Relaxed structures from a DFT study of randomly placed Ta atoms on Rh sites in Rh (Fm-3m); 12.0 per 100 lattice sites

They can include metastable forms, forms that only their symmetry keeps from distorting, and reference structures, such as a clean host or a free molecule. Many lattices were held, and may come from another functional. Learned potentials proposed many of the starting structures, and made any amorphous part.

A periodic cell (183 Rh and 25 Ta atoms), relaxed in PBEsol with the lattice free:
208
Lattice="3.8139 -9.5554 9.5337 3.8102 -7.646 -11.4406 13.3379 5.7316 0.0027" pbc="T T T"
Rh 9.575 -3.792 -9.556
Rh 15.19 -1.945 -9.578
Rh 5.694 -7.618 -9.544
Ta 7.71 -5.83 -9.535
Rh 11.425 -5.726 -9.526
Rh 13.285 -3.809 -9.523
Rh 17.08 -3.835 -9.536
Ta 5.716 -9.587 -7.842
Rh 9.507 -9.566 -7.602
Rh 3.802 -7.655 -7.63
Rh 7.612 -7.697 -7.603
Rh 11.429 -7.674 -7.631
Rh 5.731 -5.731 -7.646
Rh 9.55 -5.745 -7.63
Rh 13.343 -5.724 -7.612
Rh 17.167 -5.746 -7.611
Rh 7.623 -3.847 -7.631
Rh 15.251 -3.844 -7.592
Rh 13.318 -1.927 -7.645
Rh 15.236 0.048 -7.64
Ta 11.434 -3.923 -7.549
Rh 11.427 -9.533 -5.751
Rh 7.603 -5.744 -5.76
Rh 17.143 -3.836 -5.752
Rh 13.361 -0.001 -5.755
Rh 9.526 -11.47 -5.711
Rh 7.574 -9.592 -5.71
Ta 5.701 -7.723 -5.74
Rh 9.542 -7.662 -5.741
Rh 13.318 -7.638 -5.714
Rh 17.12 -7.624 -5.705
Rh 3.811 -5.754 -5.717
Rh 11.434 -5.767 -5.71
Rh 15.226 -5.776 -5.724
Rh 5.697 -3.846 -5.748
Rh 9.562 -3.816 -5.725
Rh 13.399 -3.847 -5.742
Rh 7.61 -1.908 -5.692
Rh 11.458 -1.935 -5.721
Rh 15.252 -1.871 -5.734
Ta 5.728 -11.538 -5.642
Rh 7.656 -7.645 -3.859
Rh 13.356 -1.93 -3.851
Rh 7.638 -0.009 -3.874
Rh 9.543 -13.359 -3.796
Rh 7.647 -11.472 -3.804
Rh 11.429 -11.427 -3.849
Rh 15.237 -11.447 -3.834
Rh 5.681 -9.553 -3.811
Rh 13.338 -9.557 -3.824
Rh 9.547 -9.545 -3.824
Rh 17.128 -9.531 -3.799
Rh 11.439 -7.669 -3.777
Rh 3.814 -7.638 -3.802
Rh 15.227 -7.624 -3.844
Rh 19.047 -7.648 -3.809
Ta 5.737 -5.731 -3.823
Rh 9.523 -5.748 -3.843
Rh 13.334 -5.741 -3.808
Rh 17.136 -5.747 -3.819
Rh 3.852 -3.811 -3.825
Rh 7.583 -3.809 -3.799
Rh 11.446 -3.814 -3.828
Rh 15.243 -3.839 -3.778
Rh 5.701 -1.906 -3.81
Rh 9.544 -1.932 -3.773
Rh 11.478 -0.024 -3.829
Rh 15.237 -0.011 -3.816
Rh 13.378 1.893 -3.819
Ta 15.247 -13.475 -1.995
Ta 9.591 -3.975 -1.979
Ta 7.527 -1.794 -1.98
Ta 9.654 0.148 -1.984
Rh 7.633 -17.186 -1.897
Rh 9.517 -15.232 -1.866
Rh 11.416 -13.403 -1.855
Rh 7.617 -13.332 -1.907
Rh 5.713 -11.456 -1.89
Rh 17.087 -11.47 -1.934
Rh 9.595 -11.435 -1.916
Rh 13.342 -11.442 -1.885
Ta 19.062 -9.577 -1.881
Ta 7.637 -9.544 -1.908
Rh 11.403 -9.544 -1.893
Rh 15.242 -9.496 -1.892
Rh 9.544 -7.67 -1.889
Rh 13.357 -7.669 -1.909
Rh 5.713 -7.638 -1.907
Rh 17.132 -7.628 -1.892
Rh 7.595 -5.761 -1.888
Rh 3.784 -5.723 -1.924
Rh 11.466 -5.731 -1.908
Ta 15.208 -5.723 -1.896
Rh 1.897 -3.84 -1.9
Rh 13.34 -3.848 -1.91
Rh 17.147 -3.826 -1.912
Rh 15.213 -1.972 -1.872
Rh 3.786 -1.946 -1.916
Rh 11.374 -1.898 -1.883
Rh 5.659 -0.004 -1.878
Rh 13.382 -0.001 -1.892
Rh 11.476 1.923 -1.911
Rh 13.384 3.836 -1.889
Ta 5.611 -3.844 -1.79
Rh 7.706 -3.773 -0.074
Rh 7.621 -15.294 0.011
Ta 9.478 -13.259 0.003
Rh 7.616 -11.458 -0.003
Rh 11.466 -11.464 0.001
Ta 15.246 -11.282 -0.003
Rh 9.502 -9.557 0.002
Rh 5.686 -9.543 0.006
Rh 13.332 -9.518 0.029
Rh 17.182 -9.529 0
Ta 3.808 -7.638 0.027
Rh 7.609 -7.646 0.004
Rh 11.417 -7.617 0.023
Rh 15.217 -7.63 -0.009
Rh 19.09 -7.621 -0.005
Rh 5.72 -5.754 0.02
Rh 13.337 -5.757 -0.004
Rh 9.543 -5.734 0.03
Rh 17.149 -5.736 0.007
Rh 3.781 -3.837 0.031
Rh 11.442 -3.83 0.011
Rh 15.222 -3.831 0.04
Rh 5.754 -1.957 -0.011
Rh 1.923 -1.927 0.001
Rh 13.337 -1.925 0.006
Rh 7.665 -0.084 -0.033
Rh 15.228 -0.069 -0.007
Rh 3.795 -0.007 0.016
Rh 11.464 -0.016 0.01
Rh 5.689 1.917 -0.042
Rh 13.346 1.939 0.016
Ta 11.42 3.819 0
Rh 9.544 1.879 0.057
Ta 9.62 -1.919 0.203
Rh 7.618 -13.388 1.931
Rh 9.542 -11.464 1.887
Rh 13.332 -11.497 1.896
Rh 5.731 -11.435 1.939
Rh 11.454 -9.551 1.929
Rh 7.644 -9.548 1.887
Rh 5.685 -7.667 1.904
Rh 9.522 -7.658 1.935
Rh 13.359 -7.644 1.912
Rh 17.166 -7.629 1.89
Rh 3.808 -5.717 1.896
Rh 7.61 -5.726 1.914
Rh 11.407 -5.724 1.945
Rh 15.267 -5.744 1.889
Rh 1.873 -3.854 1.926
Rh 5.721 -3.824 1.904
Rh 9.533 -3.831 1.92
Rh 13.333 -3.839 1.918
Rh 17.143 -3.822 1.911
Rh 3.824 -1.92 1.918
Rh 7.637 -1.942 1.905
Rh 11.49 -1.901 1.925
Rh 15.246 -1.911 1.917
Rh 5.728 -0.006 1.908
Rh 9.531 0.005 1.928
Rh 13.361 0.013 1.919
Rh 11.429 1.889 1.914
Rh 15.252 -9.557 1.958
Rh 7.596 -11.465 3.789
Rh 5.706 -9.57 3.795
Ta 13.352 -9.568 3.789
Rh 9.529 -9.513 3.794
Rh 3.829 -7.629 3.809
Rh 7.619 -7.645 3.812
Rh 11.417 -7.586 3.789
Rh 15.256 -7.615 3.835
Ta 19.031 -7.645 3.794
Rh 5.737 -5.745 3.79
Rh 13.343 -5.693 3.808
Rh 17.153 -5.742 3.821
Rh 3.797 -3.8 3.849
Rh 7.609 -3.838 3.796
Rh 11.449 -3.837 3.845
Rh 15.234 -3.786 3.799
Rh 9.517 -1.921 3.812
Rh 11.441 -0.066 3.835
Rh 15.249 0.007 3.825
Rh 9.526 -5.751 3.878
Rh 13.348 -1.902 3.872
Rh 5.703 -11.469 5.717
Rh 7.584 -9.571 5.727
Rh 5.742 -7.67 5.707
Ta 9.384 -7.745 5.711
Rh 13.342 -7.653 5.676
Rh 3.864 -5.718 5.707
Rh 7.615 -5.7 5.704
Rh 15.282 -5.738 5.697
Rh 9.516 -3.824 5.711
Ta 17.155 -3.812 5.724
Ta 13.461 -3.717 5.743
Rh 11.4 -1.946 5.688
Rh 15.274 -1.876 5.733
Ta 11.412 -5.733 5.758
Rh 5.69 -9.528 7.649
Rh 11.412 -7.688 7.6
Rh 3.832 -7.612 7.627
Rh 7.583 -7.607 7.644
Rh 13.359 -5.755 7.617
Rh 9.503 -5.704 7.589
Rh 15.283 -3.818 7.625

A periodic cell (183 Rh and 25 Ta atoms), relaxed in PBEsol with the lattice free:
208
Lattice="3.8218 -7.6337 -11.4409 -11.4535 3.819 -7.6246 7.6318 11.444 -3.8131" pbc="T T T"
Rh -1.915 3.83 -20.976
Rh -0.018 5.782 -21.015
Rh -5.715 -1.915 -19.083
Rh -3.808 0.017 -19.062
Rh -1.946 1.906 -19.096
Rh -3.81 3.818 -19.104
Rh -0.006 3.813 -19.064
Rh -1.881 5.702 -19.066
Rh 1.907 5.726 -19.06
Rh -0.002 7.636 -19.058
Ta -0.144 1.916 -17.284
Rh -5.726 -3.816 -17.164
Rh -7.632 -1.952 -17.152
Rh -3.87 -1.894 -17.205
Rh -5.7 0.009 -17.169
Rh -1.918 -0.015 -17.156
Rh 3.787 1.921 -17.157
Rh 5.706 3.871 -17.154
Rh 0.009 5.711 -17.169
Ta 3.803 5.711 -17.161
Rh -1.914 7.631 -17.187
Rh -0.009 9.55 -17.155
Rh -3.801 1.906 -17.132
Rh 1.827 3.727 -17.125
Rh -1.924 3.816 -17.14
Rh -3.836 5.757 -17.146
Rh 1.929 7.623 -17.143
Rh -1.943 -5.701 -15.268
Rh -1.922 -1.9 -15.25
Rh 1.892 -1.926 -15.264
Rh -7.593 0.002 -15.28
Rh 0.037 0.049 -15.341
Rh 3.866 0.021 -15.259
Rh -1.92 1.918 -15.288
Rh 5.733 1.895 -15.287
Rh 3.844 3.828 -15.256
Rh 7.644 3.818 -15.257
Rh -1.944 5.749 -15.255
Rh 1.901 5.739 -15.294
Rh 0.022 7.602 -15.253
Rh 3.832 7.67 -15.272
Rh 1.904 9.52 -15.252
Rh -3.807 -3.803 -15.234
Rh -0.018 -3.807 -15.209
Rh -5.72 -1.912 -15.249
Rh -3.816 -0.022 -15.235
Rh -5.721 1.911 -15.247
Rh -3.823 3.821 -15.243
Ta -0.103 3.98 -15.153
Rh -5.698 5.709 -15.237
Rh 5.755 5.754 -15.244
Rh -3.818 7.682 -15.238
Rh -1.891 9.52 -15.249
Ta 2.03 1.925 -15.108
Rh -1.905 -3.82 -13.356
Rh -3.816 -1.918 -13.375
Rh -5.738 -0.003 -13.363
Rh -1.913 0.005 -13.358
Rh 1.918 -0.033 -13.354
Rh -7.629 1.912 -13.368
Rh -3.875 1.91 -13.352
Rh -0.005 1.891 -13.445
Rh 7.638 1.91 -13.351
Rh -5.721 3.821 -13.354
Rh 1.928 3.854 -13.37
Rh 3.849 5.722 -13.404
Rh -3.841 5.768 -13.388
Rh -1.913 7.635 -13.352
Rh -5.728 7.656 -13.35
Rh -0.025 9.515 -13.368
Rh -0.022 -5.735 -13.325
Rh 1.902 -3.832 -13.348
Ta 0.009 -1.899 -13.348
Ta 3.819 -1.919 -13.347
Rh -9.505 0.012 -13.348
Rh 5.708 -0.046 -13.29
Rh 3.891 1.884 -13.309
Rh -1.969 3.78 -13.339
Rh 5.765 3.805 -13.342
Ta 9.462 3.821 -13.265
Rh -0.039 5.756 -13.296
Rh 7.625 5.754 -13.297
Ta 1.905 7.632 -13.322
Rh 5.723 7.652 -13.33
Rh 3.77 9.508 -13.33
Rh -3.806 9.556 -13.338
Rh -1.922 11.462 -13.337
Ta 1.992 1.893 -11.563
Rh 3.829 -3.829 -11.477
Rh -1.922 -1.894 -11.463
Rh -3.828 -0.02 -11.46
Rh -0.011 0.033 -11.468
Rh -7.594 3.836 -11.465
Rh -0.001 3.763 -11.475
Rh -1.961 5.731 -11.455
Rh 3.812 7.648 -11.463
Rh 1.86 9.555 -11.47
Rh 1.923 -5.731 -11.402
Rh -0.018 -3.78 -11.435
Rh 1.915 -1.935 -11.427
Rh 5.757 -1.931 -11.418
Rh -7.617 -0.035 -11.416
Rh 3.842 -0.018 -11.403
Rh -9.523 1.914 -11.432
Rh -5.721 1.881 -11.443
Rh -1.951 1.895 -11.446
Rh 5.766 1.9 -11.393
Rh -3.844 3.81 -11.428
Rh 3.843 3.827 -11.431
Rh 7.636 3.778 -11.431
Rh -5.725 5.734 -11.446
Rh 1.929 5.724 -11.369
Ta 5.648 5.653 -11.448
Rh 9.564 5.728 -11.433
Rh -3.829 7.617 -11.413
Rh -0.024 7.67 -11.375
Ta 7.71 7.725 -11.416
Rh -5.703 9.55 -11.414
Rh -1.916 9.559 -11.422
Rh 0.025 11.424 -11.427
Rh -3.844 11.453 -11.436
Rh -1.896 13.311 -11.411
Ta -0.079 5.693 -9.652
Rh -5.726 0.017 -9.563
Rh 1.904 -0.005 -9.574
Ta -0.09 1.835 -9.551
Rh -7.636 1.909 -9.556
Rh -5.729 3.831 -9.55
Rh -1.894 3.81 -9.568
Rh -3.843 5.739 -9.562
Rh 7.637 5.705 -9.578
Ta 2.01 7.714 -9.551
Rh 1.924 -3.821 -9.539
Rh 0.003 -1.915 -9.515
Rh 3.875 -1.921 -9.523
Rh -1.923 -0.018 -9.534
Rh 5.747 -0.002 -9.526
Ta -3.823 1.881 -9.545
Rh 3.83 1.907 -9.511
Rh -9.509 3.788 -9.541
Rh 1.872 3.759 -9.504
Rh 5.72 3.794 -9.513
Rh -7.608 5.73 -9.531
Rh 3.841 5.715 -9.492
Rh -5.744 7.604 -9.519
Rh -1.945 7.636 -9.519
Rh 5.726 7.625 -9.517
Rh -0.008 9.519 -9.544
Rh -3.833 9.57 -9.522
Rh 3.815 9.564 -9.542
Rh -1.888 11.46 -9.508
Rh 1.887 11.469 -9.503
Rh -0.025 13.355 -9.497
Rh 0.013 0.008 -7.654
Rh -1.916 1.924 -7.671
Ta -11.352 3.806 -7.701
Rh -1.921 5.676 -7.662
Rh 1.865 5.717 -7.665
Rh 0.041 7.626 -7.677
Ta 7.762 7.561 -7.729
Ta 5.637 9.676 -7.679
Rh -1.906 -1.893 -7.613
Rh 1.962 -1.928 -7.65
Rh -3.837 -0.005 -7.624
Ta 3.853 -0.002 -7.629
Rh -5.742 1.872 -7.634
Rh 1.899 1.908 -7.615
Ta -7.645 3.808 -7.617
Rh -3.843 3.803 -7.641
Rh 3.791 3.788 -7.639
Rh -5.726 5.714 -7.602
Rh 5.747 5.742 -7.606
Rh -3.816 7.643 -7.611
Rh 3.868 7.654 -7.589
Rh -1.926 9.51 -7.592
Rh 1.928 9.546 -7.636
Rh -0.023 11.418 -7.593
Rh 3.777 11.479 -7.621
Ta 0.003 3.822 -7.418
Ta -1.828 7.483 -5.798
Rh 7.605 9.458 -5.781
Rh 0.029 -1.908 -5.672
Rh -1.87 0.037 -5.743
Rh 1.916 -0.015 -5.708
Ta -3.839 1.909 -5.739
Rh 0.008 1.873 -5.705
Rh 3.87 1.913 -5.699
Rh -5.765 3.815 -5.719
Rh -1.958 3.829 -5.707
Rh 1.958 3.76 -5.679
Rh -3.859 5.744 -5.706
Rh 0.083 5.741 -5.707
Rh 3.844 5.699 -5.741
Rh 1.933 7.64 -5.734
Rh 3.839 9.523 -5.687
Rh 5.709 11.461 -5.704
Ta 5.659 7.561 -5.573
Rh -0.022 -0.002 -3.759
Rh -1.914 1.907 -3.807
Ta 1.932 1.908 -3.823
Rh -0.004 3.825 -3.84
Rh 3.853 3.837 -3.779
Rh 1.931 5.694 -3.805
Rh 3.773 7.62 -3.802
Rh 5.728 9.583 -3.794
Rh 0.024 1.923 -1.891
Rh 1.926 3.808 -1.907
Rh 3.792 5.72 -1.926

A periodic cell (183 Rh and 25 Ta atoms), relaxed in PBEsol with the lattice free:
208
Lattice="0.0095 7.6262 11.4361 -0.0063 -11.4481 7.6299 15.2586 0.0117 0.005" pbc="T T T"
Rh 3.838 -0.02 0.039
Rh 3.849 -1.9 1.88
Ta 7.569 -1.823 1.914
Ta 11.496 -1.808 1.892
Rh 15.235 -1.826 1.9
Rh 1.89 -0.018 1.911
Rh 5.773 -0.004 1.921
Rh 9.547 0.015 1.906
Rh 13.31 0.017 1.931
Ta 0.055 -3.735 3.594
Rh 5.728 -5.705 3.811
Rh 3.805 -3.817 3.785
Rh 7.66 -3.772 3.8
Rh 11.447 -3.784 3.809
Rh 1.907 -1.929 3.789
Rh 5.717 -1.901 3.834
Rh 9.527 -1.892 3.778
Rh 0.012 -0.023 3.825
Rh 3.852 0.002 3.793
Rh 7.627 0.046 3.79
Rh 11.419 0.028 3.832
Rh 1.912 1.891 3.832
Rh 5.763 1.911 3.818
Rh 9.533 1.923 3.833
Rh 13.316 1.907 3.818
Rh 9.523 -5.719 3.872
Rh 13.38 -1.903 3.866
Rh 9.539 -7.659 5.745
Rh 1.832 -7.641 5.723
Rh 5.765 -7.612 5.722
Rh 13.335 -7.615 5.732
Rh 3.808 -5.739 5.707
Rh 7.61 -5.733 5.738
Rh 11.454 -5.744 5.724
Rh 13.415 -3.873 5.657
Rh 1.903 -3.762 5.693
Rh 5.677 -3.811 5.717
Rh 9.545 -3.816 5.708
Rh 3.821 -1.886 5.734
Rh 7.637 -1.887 5.698
Rh 11.45 -1.871 5.712
Rh 1.942 -0.032 5.698
Rh 5.73 0.003 5.729
Rh 9.541 0.029 5.727
Rh 13.334 0.037 5.718
Rh 3.838 1.946 5.732
Rh 15.248 1.905 5.695
Rh 1.894 3.77 5.737
Rh 5.76 3.818 5.733
Rh 9.538 3.831 5.748
Rh 13.344 3.815 5.74
Ta 0.104 -5.659 5.754
Ta 15.234 -1.819 5.827
Rh 7.635 1.906 5.761
Rh 11.408 1.942 5.762
Ta 7.614 -3.722 7.5
Rh 7.613 -11.429 7.628
Rh 13.312 -9.576 7.645
Rh 1.924 -9.522 7.619
Rh 5.722 -9.547 7.611
Rh 9.529 -9.529 7.635
Rh 3.819 -7.624 7.599
Rh 9.49 -5.738 7.621
Rh 13.366 -5.731 7.58
Rh 0.021 -3.838 7.63
Rh 11.418 -3.801 7.62
Rh 1.944 -1.876 7.602
Rh 5.719 -1.904 7.595
Rh 9.531 -1.903 7.605
Rh 13.334 -1.937 7.629
Rh 3.834 0.031 7.621
Rh 7.648 -0.019 7.626
Ta 11.458 0.042 7.628
Ta 1.911 1.814 7.552
Rh 5.739 1.904 7.628
Rh 9.527 1.926 7.623
Rh 13.354 1.962 7.609
Rh 0.042 3.766 7.64
Rh 7.606 3.813 7.634
Rh 11.438 3.83 7.638
Ta 3.938 3.911 7.628
Ta 15.142 -7.77 7.656
Rh 7.63 -7.625 7.688
Rh 11.458 -7.626 7.658
Rh 1.885 -5.754 7.659
Rh 5.765 -5.711 7.661
Rh 3.847 -3.783 7.675
Rh 15.234 0.051 7.665
Rh 3.81 -9.565 9.546
Rh 0.046 -9.507 9.536
Rh 7.591 -9.522 9.532
Ta 5.616 -7.732 9.533
Rh 9.534 -7.643 9.541
Rh 0.013 -5.804 9.55
Ta 11.423 -5.728 9.539
Rh 1.876 -3.825 9.507
Rh 5.785 -3.808 9.54
Rh 9.516 -3.814 9.514
Rh 13.349 -3.812 9.523
Rh 0.008 -1.892 9.539
Rh 7.599 -1.881 9.541
Rh 5.74 0.012 9.519
Rh 9.529 -0.014 9.506
Rh 13.321 0.005 9.514
Rh 3.811 1.922 9.5
Rh 7.641 1.908 9.519
Rh 11.446 1.907 9.518
Rh 1.929 3.813 9.468
Rh 5.741 3.801 9.529
Rh 9.528 3.819 9.546
Rh 13.342 3.821 9.528
Rh 0.034 5.708 9.508
Rh 7.63 5.723 9.536
Rh 11.426 5.736 9.535
Rh 3.83 5.752 9.52
Rh 11.464 -9.537 9.554
Ta 2.049 -7.702 9.562
Rh 13.344 -7.647 9.567
Rh 3.815 -5.676 9.56
Ta 7.731 -5.728 9.608
Rh 11.423 -1.967 9.559
Ta 3.841 -1.922 9.564
Rh 1.898 0.033 9.552
Ta 15.164 1.955 9.667
Rh 0.002 -7.621 11.439
Rh 7.646 -7.633 11.425
Rh 11.412 -7.62 11.43
Rh 13.366 -5.751 11.441
Rh 5.725 -5.747 11.413
Rh 3.845 -3.801 11.447
Rh 15.247 -3.795 11.439
Rh 5.748 -1.875 11.442
Ta 9.548 -1.897 11.445
Ta 13.308 -1.918 11.425
Rh 0.022 -0.049 11.43
Rh 7.63 0.017 11.45
Rh 11.443 0.008 11.398
Rh 9.502 1.914 11.389
Rh 13.349 1.92 11.445
Rh 1.975 1.958 11.404
Rh 3.866 3.829 11.37
Rh 15.26 3.85 11.447
Rh 1.927 5.745 11.441
Rh 5.751 5.72 11.425
Rh 13.348 5.759 11.411
Rh 11.409 7.617 11.424
Rh 3.793 -7.618 11.492
Rh 9.532 -5.726 11.47
Rh 11.45 -3.852 11.515
Rh 7.602 -3.796 11.459
Rh 1.904 -1.953 11.459
Rh 3.836 0.001 11.451
Rh 5.721 1.921 11.46
Rh 7.669 3.833 11.483
Rh 11.397 3.832 11.478
Rh 9.535 5.727 11.479
Ta 1.911 -5.61 11.556
Ta 1.839 0.015 13.246
Rh 13.318 -3.838 13.335
Rh 9.519 -0.001 13.338
Rh 13.381 -0.034 13.343
Rh 7.606 1.897 13.347
Rh 11.42 1.883 13.333
Rh 15.251 1.924 13.321
Rh 1.978 3.786 13.312
Rh 5.75 3.843 13.347
Rh 13.34 3.834 13.32
Rh 3.83 -5.721 13.384
Rh 7.602 -5.715 13.362
Rh 11.46 -5.729 13.385
Rh 15.257 -5.714 13.363
Rh 1.918 -3.805 13.367
Rh 5.755 -3.803 13.351
Rh 9.527 -3.831 13.358
Rh 15.239 -1.958 13.393
Rh 3.808 -1.877 13.355
Rh 7.654 -1.89 13.382
Rh 11.434 -1.869 13.355
Rh 5.698 -0.029 13.355
Rh 3.827 1.853 13.371
Ta 9.531 3.63 13.352
Rh 1.887 -5.729 15.237
Rh 7.617 0.003 15.246
Rh 11.406 -0.039 15.244
Ta 13.194 1.827 15.19
Rh 1.927 1.924 15.235
Rh 5.773 -5.705 15.272
Rh 9.526 -5.737 15.278
Rh 13.309 -5.727 15.301
Rh 3.809 -3.805 15.258
Rh 7.679 -3.815 15.264
Ta 11.448 -3.815 15.274
Rh 15.217 -3.829 15.254
Rh 1.932 -1.863 15.26
Rh 5.714 -1.925 15.261
Rh 9.49 -1.936 15.256
Rh 13.366 -1.918 15.252
Rh 0.006 0.023 15.276
Ta 3.921 -0.004 15.348
Ta 1.912 -3.844 17.149
Rh 5.734 -3.835 17.149
Rh 7.63 -1.908 17.132
Rh 11.424 -1.922 17.125
Rh 15.239 -1.916 17.127
Rh 9.534 -3.81 17.16
Rh 13.345 -3.815 17.167
Rh 3.862 -1.959 17.175
Rh 0.034 -3.791 19.037
